Computed values

With HSE06, we obtain for a platinum-on-gallium substitution in zincblende GaP (F-43m) (charge +1, spin 1, about Cs symmetry, nucleus: P with 1 Pt at 2.32 Å and 3 Ga at 2.37 to 2.41 Å, 2.32 Å from the atom with the most spin, mean of 2 alike) (remark: the ground state is unsure; the isotropic part lacks core polarization) a ³¹P principal hyperfine coupling constant (smallest in magnitude) of 21.4 MHz, a median-magnitude eigenvalue of A(³¹P) of 37.0 MHz and a largest-magnitude principal value of the ³¹P hyperfine tensor of 124 MHz.